First-principles data

Formula & Space group & Theory & Result \\
\hline
UK$_3$Sb$_3$Se$_8$ & R-3m, #166 & r²SCAN+rVV10 & absolute value of the nuclear quadrupole coupling constant of antimony 43.0 MHz; highest Sb NQR frequency 11.6 MHz \\
Li$_{13}$P$_4$N$_{10}$Cl$_3$ & Fm-3m, #225 & r²SCAN & band gap pressure coefficient 51.8 meV/GPa; theoretical band-gap deformation potential dE_g/d ln V -3.76 eV; theoretical direct-gap volume deformation potential a$_V$ -4.33 eV; bulk modulus (K) 72.6 GPa \\